Simulation summary

At the GGA-PBEsol level, In2CoAu3 in P3m1 shows a net spin moment of 0.24 Bohr magnetons per atom.